## tetragonal CaMg<sub>6</sub>In<sub>2</sub> (P4/mmm, no. 123)
PBEsol+U results
density of states within about 0.2 eV of the Fermi level: 0.450 states/eV per atom

## rhombohedral MgHfN<sub>2</sub> (R-3m, no. 166), -1.5% uniaxial strain along [0001], other dimensions held
rVV10 results
energy relative to the unstrained cell: 3.204 meV/atom
uniaxial stress, positive in tension: -5.444 GPa

## tetragonal YCu<sub>4</sub>Al<sub>2</sub> (I4/mmm, no. 139)
PET-OMat-S (machine-learned potential) results
elastic constant C44: 50.05 GPa
Poisson's ratio (Hill average): 0.278
longitudinal speed of sound in a polycrystal: 5.348 km/s
transverse speed of sound in a polycrystal: 2.967 km/s
elastic Debye temperature: 398.9 K

## trigonal ordered NbS<sub>0.75</sub>Se<sub>1.25</sub> (P3m1, no. 156), -1.2% uniaxial strain along [1-100]
LDA results
density of states within about 0.4 eV of the Fermi level: 0.740 states/eV per atom